Calculated properties

formula & theory & remark & result \\
\hline
Pnma PdGe(111) on Cmc21 BaMgF4(010) & r2SCAN+rVV10 with HSE06 band edges & this method failed a lab check: a barrier's change between two metals on one substrate & n-type Schottky barrier height 3.61 eV; p-type Schottky barrier height 5.85 eV \\
molybdenum(110) on a cubic cadmium selenide (110) substrate, fit 3 & r2SCAN+rVV10 with HSE06 band edges & this method failed a lab check: a barrier's change between two metals on one substrate & n-type Schottky barrier height -0.365 eV; p-type Schottky barrier height 1.76 eV \\
Fm-3m Au(111) on C2/c MgGeO3(110) & r2SCAN+rVV10 with HSE06 band edges & this method failed a lab check: a barrier's change between two metals on one substrate & n-type Schottky barrier height 1.18 eV; p-type Schottky barrier height 3.40 eV \\
IrGe(001) on a gallium phosphide (100) substrate & r2SCAN+rVV10 with HSE06 band edges & this method failed a lab check: a barrier's change between two metals on one substrate & n-type Schottky barrier height 1.37 eV; p-type Schottky barrier height 0.844 eV \\
Bi$_{4}$Se$_{3}$(0001) on a silicon diselenide (100) substrate & r2SCAN+rVV10 with HSE06 band edges & this method failed a lab check: a barrier's change between two metals on one substrate & n-type Schottky barrier height 0.795 eV; p-type Schottky barrier height 1.86 eV \\
hexagonal niobium nitride (10$\bar{1}$0) on an AgIn$_{5}$Se$_{8}$(001) substrate & r2SCAN+rVV10 with HSE06 band edges & this method failed a lab check: a barrier's change between two metals on one substrate & n-type Schottky barrier height 0.717 eV; p-type Schottky barrier height 0.464 eV \\
nickel arsenide on aluminum antimonide (001) & r2SCAN with HSE06 band edges & this method failed a lab check: a barrier's change between two contacts on one III–V crystal; this method failed a lab check: a barrier's change between two nitrides or other such compounds on Si or Ge & n-type Schottky barrier height 0.996 eV; p-type Schottky barrier height 0.576 eV \\
ruthenium(0001)–niobium pentoxide (111) interface & r2SCAN+rVV10 with HSE06 band edges & - & n-type Schottky barrier height 0.562 eV \\